DFT results

- MnInZrS3 (Cmcm): DFT (r2SCAN) largest local spin moment inside an integration sphere 3.76 μB
- gold(II) sulfate (C2/c): DFT (r2SCAN) largest local spin moment inside an integration sphere 0.53 μB, average spin splitting in the highest 1 eV of occupied states 0.039 eV, avg. spin splitting (CBM to CBM + 1 eV) 0.017 eV, energy by which the best altermagnetic configuration is favored over the best non-altermagnetic one 1.6 meV per magnetic atom
- radium manganese nitride (RaMnN2) (Cmce): DFT (r2SCAN) largest local spin moment inside an integration sphere 1.98 μB, energy by which the best altermagnetic configuration is favored over the best non-altermagnetic one -181 meV per magnetic atom
- CoNa5O2S (P4/mmm): DFT (r2SCAN) largest local spin moment inside an integration sphere 1.69 μB
- NbNi14Ge (P4/mmm): DFT (r2SCAN) largest local spin moment inside an integration sphere 0.96 μB
- ClCu6IrO8 (Fm-3m): r2SCAN+U largest local spin moment inside an integration sphere 0.65 μB, energy by which the best altermagnetic configuration is favored over the best non-altermagnetic one -0.7 meV per magnetic atom
- chromium aluminum silicide (Cr6AlSi) (Pm-3): DFT (r2SCAN) largest local spin moment inside an integration sphere 1.82 μB
- RbNaTcBr6 (P-31c): r2SCAN+rVV10 largest local spin moment inside an integration sphere 2.21 μB
- barium yttrium iron oxide (Ba4YFe3O12) (P-1): r2SCAN+U largest local spin moment inside an integration sphere 3.17 μB
- Sc4Fe3Al16 (P4/mmm): DFT (r2SCAN) largest local spin moment inside an integration sphere 1.67 μB
- double perovskite LuO6ReSr2: DFT (r2SCAN) largest local spin moment inside an integration sphere 0.87 μB, energy by which the best altermagnetic configuration is favored over the best non-altermagnetic one -44 meV per magnetic atom
- barium molybdenum oxide (Ba2Mo3O10) (C2/m): r2SCAN+U largest local spin moment inside an integration sphere 0.51 μB
- FeOF (Pmn21): r2SCAN+U largest local spin moment inside an integration sphere 3.86 μB, average spin splitting in the highest 1 eV of occupied states 0.067 eV, avg. spin splitting (CBM to CBM + 1 eV) 0.012 eV, energy by which the best altermagnetic configuration is favored over the best non-altermagnetic one 17 meV per magnetic atom [experimental value: FeOF (P42/mnm): ordered moment 4.8 μB (for Fe, 4.2 K)]
- potassium molybdenum fluoride (K2MoF5) (C2/c): r2SCAN+U largest local spin moment inside an integration sphere 1.73 μB, average spin splitting in the highest 1 eV of occupied states 0.003 eV, avg. spin splitting (CBM to CBM + 1 eV) 0.008 eV, energy by which the best altermagnetic configuration is favored over the best non-altermagnetic one 0.0 meV per magnetic atom
- Ba2BiCmO6 (P21/c): DFT (r2SCAN) largest local spin moment inside an integration sphere 6.25 μB, energy by which the best altermagnetic configuration is favored over the best non-altermagnetic one -0.6 meV per magnetic atom
- Ba2HfVO6 (I4/mmm): r2SCAN+U largest local spin moment inside an integration sphere 0.79 μB
- Ti4CoZn (P4/mmm): DFT (r2SCAN) largest local spin moment inside an integration sphere 1.24 μB
- WMnP (P21/m): DFT (r2SCAN) largest local spin moment inside an integration sphere 2.15 μB
- VCo4Ge2 (R-3m): DFT (r2SCAN) largest local spin moment inside an integration sphere 0.99 μB
- strontium iron nitride (Sr2FeN2) (C2/m): DFT (r2SCAN) largest local spin moment inside an integration sphere 2.59 μB
- actinium aluminum chromium oxide (Ac3Al2CrO9) (P-3m1): r2SCAN+U largest local spin moment inside an integration sphere 2.39 μB
- thallium cadmium iron fluoride (Tl2CdFeF6) (Immm): r2SCAN+U largest local spin moment inside an integration sphere 3.48 μB
- barium palladium fluoride (BaPdF5) (C2/c): DFT (r2SCAN) largest local spin moment inside an integration sphere 0.45 μB, average spin splitting in the highest 1 eV of occupied states 0.021 eV, avg. spin splitting (CBM to CBM + 1 eV) 0.007 eV, energy by which the best altermagnetic configuration is favored over the best non-altermagnetic one 0.0 meV per magnetic atom
- Rb3AgPd2F9 (P-3m1): DFT (r2SCAN) largest local spin moment inside an integration sphere 1.06 μB